Within HSE06, DyCuPb [P6$_3$mc, No. 186] is found to have a undoped conductivity over relaxation time (300 K) of 100 ×10¹⁸ per Ω m s, a undoped conductivity over relaxation time (600 K) of 100 ×10¹⁸ per Ω m s and a undoped conductivity over relaxation time (900 K) of 100 ×10¹⁸ per Ω m s.
monocalcium aluminate-II (at T = 300 K) was studied in r2SCAN, where its lattice thermal conductivity within one 100 nm grain (a) equals 2.1 W/(m K), its lattice thermal conductivity within one 100 nm grain (b) equals 2.2 W/(m K) and its lattice thermal conductivity within one 100 nm grain (c) equals 2.4 W/(m K).
Holes in NiAs-type magnesium selenide was studied in r²SCAN + SOC, where its Seebeck coefficient at 300 K (doping 1e+18 per cm³) equals 520 μV/K, its Seebeck coefficient at 300 K (doping 1e+19 per cm³) equals 328 μV/K, its Seebeck coefficient at 300 K (doping 1e+20 per cm³) equals 173 μV/K and its Seebeck coefficient at 300 K (doping 1e+21 per cm³) equals 59 μV/K.
Within r²SCAN+rVV10, RbDyS$_2$ [R$\bar{3}$m, No. 166] (at T = 600 K) is found to have a frequency below which heat is carried (50%) of 55 cm-1 and a frequency below which heat is carried (90%) of 106 cm-1.